Calculated properties

* wurtzite AlN doped with Zn on 6.25% of cation sites and charge-compensated by vacancies on 2.08% of the N sites, zero stress, one Al$_{45}$Zn$_3$N$_{47}$ special quasirandom structure (SQS): GGA-PBEsol (remark: the same calculation in r2SCAN+rVV10 missed its lab check) squared thickness-mode coupling factor k_t² 8.4 %
* wurtzite AlN doped with O (6.25% of anion sites), charge-compensated by cation vacancies (2.08% of cation sites), (0001) epilayer, biaxial strain ε$_∥$ = -2%, cell contents Al$_{47}$N$_{45}$O$_3$: r²SCAN (remark: the same calculation in r2SCAN+rVV10 missed its lab check) squared thickness-mode coupling factor k_t² 3.6 %